Simulation summary

amorphous In-Zn mixed oxide with a molar In-to-Zn ratio of 5:1, In atom (bonded to 5 O at 2.06 to 2.23 Å), defect-free, quenched sample 3 by HSE06 on r²SCAN geometries (remark: such values missed their lab check, which had only other elements; a learned potential made the glass) => quadrupole coupling constant C_Q of ¹¹⁵In 301 MHz
Zr in place of one Co atom 4.0 Å below the ferromagnetic Co(0001) surface by r²SCAN+rVV10 on rescaled rev-vdW-DF2 geometries (remark: the same calculation in rev-vdW-DF2 missed its lab check on pure metals) => reaction energy for substituting Zr for Co, consuming solid Zr and forming ferromagnetic solid Co 0.76 eV
alpha-cristobalite SiO2 (101) surface carrying 4.9 × 10¹⁴ single silanols/cm², band of the Si-O stretch of OH bonded to Si (mixed with the motion of the slab's own bonds; bend of OH bonded to Si; the higher in wavenumber of 2 such; 6 modes per cell) at the reacting site after the step Hf-O-H* + HfCl4 → Hf-O-HfCl3* + HCl (earlier: HfCl4 binds at O-H and loses Cl as HCl, then H2O replaces the grafted group's Cl with OH, releasing HCl (three times)), 1.6 nm² cell by rev-vdW-DF2 (remark: not checked against measurements; the product may have lower forms) => infrared intensity per cell for polarization perpendicular to the surface 70 km/mol
clean (001) face of TiSi2 in the C54 structure, Mo atom (in Cl3Mo; bonded to 3 Cl, and to 2 Si and 2 Ti of the surface) of reacted MoCl5 (split into Cl3Mo (on Si and Ti) and 2 × Cl (on Ti)), coverage 0.64 per nm² by RPBE ΔSCF on r²SCAN+rVV10 geometries (remark: its lab check passed, but had no case like this; the thin slab distorts; the surface is metastable, as it has a lower form; may be in another magnetic state; its calibration, in a metal, may not carry over; other products may be lower; about the mean of a spin-split line; less sure for a transition metal in a compound) => Mo 3d5/2 binding energy (referenced to the Fermi level, calibrated to one measured line) 227.60 eV
monoclinic HfO2, Sn at the Hf position complexed with Ta at the Hf position (SnHf–TaHf), charge +1, atom: Ta with 7 O at 1.94 to 2.23 Å, part of the defect by r2SCAN => ground-state q_Bader(Ta) 2.94 e
amorphous In-Ga mixed oxide with a molar In-to-Ga ratio of 1:5, O atom (bonded to 4 Ga at 1.86 to 2.07 Å), defect-free, quenched sample 6 by HSE06 on r²SCAN geometries (remark: such values missed their lab check; a learned potential made the glass) => ¹⁷O quadrupolar coupling constant C_Q -2.72 MHz
α-Al2O3 (R-3c), Hf on Al's site next to Hf on Al's site, charge 0, spin 1, about Ci symmetry, nucleus: O with 3 Al at 1.83 to 1.98 Å and 1 Hf at 2.08 Å, 2.08 Å from the atom with the most spin, mean of 2 alike by DD-PBE0 on HSE06 geometries (remark: the ground state is unsure; the sign means little, as η is near 1) => eQV_zz/h at the ¹⁷O nucleus -2.04 MHz
ZrO2 (Pca2₁), (101) film at -1% biaxial strain, uniform polarization reversal with oxygen crossing the cation planes, through Pbcm by r²SCAN+rVV10 => transition-state cell volume normalized per cation site 32.96 Å3, theoretical bandgap energy (at the transition state) 4.50 eV
O3* → O2* + O* on Ir(111) with 9.7 × 10¹⁴ O atoms/cm² present beforehand, 1.03 nm² cell by RPBE//rev-vdW-DF2 (remark: the layer rearranges into a higher form than its reference, and a lower one may exist; the search may have missed a lower arrangement of the layer; the barrier may be too low, as DFT didn't follow the whole path; any barrier to entering the layer is left out) => ETS − E(gas-phase reactant) -0.57 eV
clean InP(110), surface P atom (bonded to 3 In, and to Si of the adsorbate; 0.3 Å below the adsorbate-free surface's top heavy atom) beside the adsorbed product of the step Si2Cl6 → SiCl3* + SiCl3* (SiCl3 = trichlorosilyl), coverage 0.68 per nm² by r²SCAN on r²SCAN+rVV10 geometries (remark: the product may have lower forms) => Bader atomic charge q(P) in the electronic ground state -1.17 e, final-state Bader charge of P, including the core-hole charge -1.12 e
monoclinic Ga2O3, Fe at the Ga position complexed with Zr at the Ga position (FeGa–ZrGa), charge +1, spin 5/2, on the Ga site with 6 O at a mean 2.00 Å and the Ga site with 6 O at a mean 2.00 Å, about C1 symmetry, nucleus: Zr with 6 O at 2.01 to 2.17 Å, part of the defect, 3.13 Å from the atom with the most spin by r²SCAN on HSE06 geometries (remark: hardly checked against measurements for such a metal; the isotropic part is numerically unsure by about 3 MHz; the isotropic part lacks core polarization; in a test radical the isotropic part was over 25% off the all-electron value) => isotropic hyperfine parameter a for zirconium-91 -1.36 MHz
near-interface C vacancy, SiO2 on the polar faces of 4H SiC, model no. 3, 6.4 Å into the 4H-SiC from interface 1, the Si face, (0001), of 4H-SiC against SiO2, at a site bonded to 4 Si by HSE06 (remark: one site in one model; this method missed its lab check) => defect effective U parameter centered on charge state +1 0.08 eV, defect effective U parameter centered on charge state 0 1.11 eV, defect effective U parameter centered on charge state -1 0.12 eV
trisilylamine adsorbed on Ge(100)-(2×1), with one Cl on each dimer atom, coverage 0.78 per nm², intact by HSE06-D3//r²SCAN+rVV10 (remark: not checked against measurements; at best metastable, as a reacted form is lower in r2SCAN+rVV10) => E_slab+ads − E_slab − E_ads,free -0.46 eV
H–Si(100)(2×1) with one Si–H bond per dimer atom, band of the skeletal bend at Mo bonded to three N and Si (mixed with the skeletal bend at C bonded to three C and N; the higher in wavenumber of 2 such; 2 modes per cell) at the reacting site after the step Si-H* + Mo(NtBu)2(NMe2)2 → Si-Mo(NtBu)2(NMe2)* + HNMe2, 1.2 nm² cell by r²SCAN+rVV10 (remark: the product may have lower forms) => harmonic vibrational frequency (intensity-weighted average) 524 cm-1, ω_harm (D in place of H) 483 cm-1
Ag solute at the Σ9 (221)[1-10] STGB in fcc Rh, substituting for Rh, 4.62 solute atoms per nm² by LAK + Landauer transport (remark: the same calculation in r2SCAN missed its lab check on pure metals' clean boundaries; may not be converged) => change in specific resistance relative to the clean grain boundary 0.154 fΩ m², specific resistance 0.551 fΩ m², mean reflection coefficient for electrons 55.6 %, conductance per area from the Landauer formula 1.010 ×10¹⁵ S/m²
O(2×2)/Ru(0001) surface with hcp-site O at 1/4 ML coverage, C atom (bonded to 3 H and F) of intact adsorbed CH3F, coverage 0.99 per nm² by r²SCAN ΔSCF on r²SCAN+rVV10 geometries (remark: its lab check passed, but had no case like this) => C 1s binding energy (referenced to the Fermi level, calibrated to one measured line) 286.87 eV
HfO2:(Ca,Ta) in the polar Pca2₁ phase, on 6.25% and 12.5% of cation sites respectively, stress-free, one quasi-random Hf26Ta4Ca2O64 cell, lowest unconstrained path found for polarization reversal in 32 formula units by r²SCAN+rVV10 => transition-state cell volume normalized per cation site 33.45 Å3, theoretical bandgap energy (at the transition state) 4.20 eV
diamond(100)-(2×1), with one H on each dimer atom, after replacing 4.0 H per nm² by Br, 1.01 nm² cell by RPBE//r²SCAN+rVV10 (remark: r2SCAN+rVV10 missed its lab check on level shifts) => change in the vacuum level from the unmodified surface, with potentials aligned deep in the slab 1.44 eV
hafnium boride (HfB2) (P6/mmm), vacancy-assisted Sn migration, on Hf's site, paired with a vacancy of Hf by r2SCAN (remark: not checked against measurements; an upper bound; activation energies built on it missed their lab check) => Em in the (001) plane 5.63 eV, Em (3D), upper bound 9.28 eV, maximum saddle-point energy of the dopant-moving jumps, with the lowest dopant–vacancy pair as zero 0.68 eV
gaseous VCl3(NiPr2), name: trichloro(diisopropylamido)vanadium by binary-encounter-Bethe (BEB) theory on Hartree-Fock orbitals with an ωB97M-V threshold (remark: not checked against measurements; its ionization threshold is unsure) => rate coefficient for ionization by electron impact (Maxwell–Boltzmann distribution, k_BT_e = 2 eV) 5.5e-16 m³/s, rate coefficient for ionization by electron impact (Maxwell–Boltzmann distribution, k_BT_e = 3 eV) 4.7e-15 m³/s, rate coefficient for ionization by electron impact (Maxwell–Boltzmann distribution, k_BT_e = 5 eV) 3.3e-14 m³/s, rate coefficient for ionization by electron impact (Maxwell–Boltzmann distribution, k_BT_e = 10 eV) 1.8e-13 m³/s
cubic Sc2O3, Al at the Sc position complexed with an O vacancy defect (AlSc–VO), in its lowest form at each charge by HSE06 (remark: not checked against measurements) => ΔE^f (q = +2, EF = Ev, hydrostatic, ΔV/V0 = -1.5%) -90 meV, ΔE^f (q = +2, EF = Ev, hydrostatic, ΔV/V0 = +1.5%) 79 meV, formation energy relative to the unstrained crystal at -2% biaxial strain in the (001) plane, most stable orientation, defect charge +2, Fermi energy at the valence band edge -48 meV, formation energy relative to the unstrained crystal at +2% biaxial strain in the (001) plane, most stable orientation, defect charge +2, Fermi energy at the valence band edge 249 meV, strain-induced shift in formation energy for the lowest-energy defect orientation, uniaxial stress along [110], -1% strain, q = +2, EF = E_VBM -52 meV, strain-induced shift in formation energy for the lowest-energy defect orientation, uniaxial stress along [110], +1% strain, q = +2, EF = E_VBM 6 meV
interstitial In near the interface of amorphous SiO2 on amorphous InGaZnO4 (model 2), 2.3 Å into the amorphous InGaZnO4 from interface 1, bonded to 4 O at charge +3, Fermi level at the VBM of amorphous InGaZnO4, against tetragonal In by HSE06 (remark: one site in one model; includes a wider rearrangement of the stack; the defect moves or rebonds away from this site; not converged with the cell's size; an unsure charge correction; a hybrid's energy for a metal is a doubtful reference; not checked against measurements) => formation energy, charge state +3 -6.98 eV
ZrO2:(Ge,Ti) in the polar Pca2₁ phase, on 3.12% and 3.12% of cation sites respectively, stress-free, one quasi-random Zr30GeTiO64 cell, uniform polarization reversal through the tetragonal structure by LDA (remark: not checked against measurements) => polarization switching barrier 28.2 meV per formula unit, energy difference between the reversed and initial states at fixed dopant positions 3.3 meV per formula unit, Psp (half the switching charge along c) 52.4 μC/cm2
transition state of the gas-phase ligand exchange Nb(N(CH3)2)5 + SiH2Cl2 → Nb(N(CH3)2)4Cl + SiH2ClN(CH3)2, singlet path by ωB97X-D3(BJ) => magnitude of the imaginary vibrational frequency 40 cm-1, Hirshfeld fragment charge (first reactant) 0.26 e